{"compound": "H3 Na2 Rb1", "space_group": "Immm", "method": "PBEsol", "calculated band gap [eV]": 2.93}